Simulation summary

Task: estimate the HSE03 result for HfCu₂Al(101̄0) surface in P6₃/mmc, hexagonal (10.8 Å thick layer).
Answer: vacuum work function 3.76 eV

Task: estimate the r2SCAN result for the (001) surface of Ti8ZnSb2 in C2/m (6.4 Å film).
Answer: mean nearest-neighbour distance 2.777 Å, geometric slab thickness excluding atomic radii 5.293 Å and shortest interatomic distance 2.715 Å